tetragonal YScCr2O8(100) (I-4m2, tetragonal), 6.9 Å thick layer; HSE; computed band-gap energy 2.2 eV
orthorhombic Nb5Si3 (Fmmm, orthorhombic), substitutional Au impurity at the Nb site (AuNb) (11-fold site), on 1 of 20 sublattice sites; HSE; D(E) averaged from about 0.4 eV below to about 0.4 eV above E_F 0.313 states/eV per atom
GeO2, (001) film, about 10 Å thick; GGA-PBEsol; E_vac − E_VBM 8.3 eV
trigonal ZrTi2Te6 (P-31m, trigonal); LDA; formation energy -0.8 eV atom⁻¹